We ran r²SCAN+rVV10 on CH4 on GaN(10-10) (F on every top Ga, H on every top N, one each) (adsorbed without dissociation, 1.01/nm²) and found that its shortest nonbonded distance from C of the adsorbed species to H of the substrate surface is 2.63 angstrom and its largest Δd(C-H) on adsorption is 0.003 angstrom.